DFT results

r2SCAN gives an In atom (bonded to 5 O; 3.36 Å from the defect) at interstitial H (charge +1; as a hydroxyl; nearest metals Ga at 2.3 Å, Zn at 2.5 Å, Zn at 2.5 Å, In at 2.6 Å and Zn at 2.7 Å) in amorphous InGaZnO4 (remark: such values missed their lab check, which had only other elements; a learned potential made the glass) a quadrupole coupling C_Q of ¹¹⁵In of 230 MHz and a field-gradient asymmetry η of 0.71.

r2SCAN with semicore states gives an In atom (bonded to 6 O at 2.11 to 2.43 Å) in amorphous In-Ga-Zn oxide (In:Ga:Zn = 2:1:1) (defect-free, quenched sample 7) (remark: such values missed their lab check, which had only other elements; a learned potential made the glass) a quadrupole coupling C_Q of ¹¹⁵In of -148 MHz.

r2SCAN predicts that an In atom (bonded to 5 O at 2.07 to 2.29 Å) in amorphous oxide with a metal composition of In:Ga:Zn = 4:2:3 (no defects, quench #4) (remark: such values missed their lab check, which had only other elements; a learned potential made the glass) has a quadrupole coupling C_Q of ¹¹⁵In of 325 MHz and a field-gradient asymmetry η of 0.43.

LAK on r2SCAN geometries gives an In atom (bonded to 5 O; 3.24 Å from the defect) at interstitial H (charge +1; as a hydroxyl; nearest metals In at 2.5 Å, Zn at 2.5 Å, Zn at 2.5 Å, Ga at 2.9 Å and In at 3.2 Å) in amorphous oxide with a metal composition of In:Ga:Zn = 1:1:2 (remark: such values missed their lab check, which had only other elements; a learned potential made the glass) a quadrupole coupling C_Q of ¹¹⁵In of -179 MHz.